First-principles data

compound  symmetry  theory  remark  formation energy from the elements [eV/atom]  experimental value
TiV₂Mo  F4̄3m  DFT-HSE06  -  0.06  -
ordered ZnIn₀.₅Ga₁.₅O₄  R3̄m  MACE-MPA-0 (machine-learned potential)  -  -1.85  -
Ba₂AlTaO₆  P4/mmm  DFT (LDA)  doubtful: it includes the strain energy of another functional's geometry  -3.37  -
Ca2Al2Se5  Ima2  DFT-HSE06  -  -1.43  -
K₂MgGeSe₃S  Cm  MS-B86bl  -  -0.99  -
ZrVCu  Imma  SCAN  doubtful: it includes the strain energy of another functional's geometry  -0.03  -
SnPbGe7Si  Cm  MACE-MPA-0 (machine-learned potential)  -  0.09  -
HfNbCN  I4₁md  BLYP  doubtful: it includes the strain energy of another functional's geometry  -1.23  -
MgZn5S3Te3  P3m1  DFT-r2SCAN  -  -0.76  -
V₂TiMoS₈  Pmm2  LAK  doubtful: it includes the strain energy of another functional's geometry  -1.03  -
ScAuTe2  R3m  MACE-MPA-0 (machine-learned potential)  -  -0.78  -
CdGaAsS  R3m  DFT (LDA)  -  -0.50  -
HfZr₂  P6̄m2  RPA@r2SCAN  -  0.03  -
Pd2Si  Fm-3m  r2SCAN+rVV10  -  -0.62  Pd2Si (P-62m): formation enthalpy -240 kJ/mol, or -0.828 eV/atom (298 K)
V₂WC₂  R3m  DFT-PBEsol  -  -0.42  -
LiZrRuBi  F4̄3m  DFT-r2SCAN  -  -0.45  -
ZnIn2Te4  R3m  r2SCAN+D3(BJ)  -  -0.39  -
InAl4Sb5  Imm2  DFT-PBEsol  -  -0.11  -
Ca₆SnPbNF  F4̄3m  DFT-r2SCAN  -  -1.43  -
Hf₂SnSb₃  P4̄m2  TPSS  doubtful: it includes the strain energy of another functional's geometry  -0.41  -
ordered Hf₂.₅Zr₀.₅Rh₂Cu  I4/mmm  r2SCAN+rVV10  -  -0.62  -
ZrNiSi  I4/mmm  DFT-r2SCAN  -  -0.87  -
Ag3Cu  I4/mmm  DFT-HSE06  doubtful: it includes the strain energy of another functional's geometry  0.06  -
Zr2AuCu  Pmm2  DFT-HSE06  doubtful: it includes the strain energy of another functional's geometry  -0.26  -
PtCu₂Al  P2/m  DFT-HSE06  doubtful: it includes the strain energy of another functional's geometry  -0.51  -
BiFeO3  Pm  TM  not the ground state  -1.30  -
Sb₃GaS₄Te₂  Cm  SevenNet-0 (machine-learned potential)  -  -0.21  -
Au₂TiAl  P4/mmm  r2SCAN+D3(BJ)  -  -0.45  -
KAsS₂  P3̄m1  RPA@r2SCAN  -  -0.65  -
Sn₂Cd₂ZnTe₅  R3m  DFT-r2SCAN  -  -0.30  -
MoNiCu2  P4mm  RPA@r2SCAN  -  0.09  -
YZr2Au  P4mm  DFT (LDA)  -  -0.35  -